DFT results

Q: What does LAK on r2SCAN geometries give for an O atom (bonded to 1 In, 1 Ga and 1 Zn; to 2 In, 1 Ga and 1 Zn without the defect; 2.92 Å from the defect) at an O vacancy (charge +2; the missing O was bonded to 1 In, 1 Ga and 1 Zn; nearest metals Zn at 2.3 Å, Zn at 2.8 Å, Ga at 3.0 Å, Ga at 3.0 Å and In at 3.2 Å) in amorphous phase of InGaZnO4 (3 K/ps quench) (remark: such values missed their lab check; a learned potential made the glass)?
A: The quadrupole coupling C_Q of ¹⁷O is 5.20 MHz.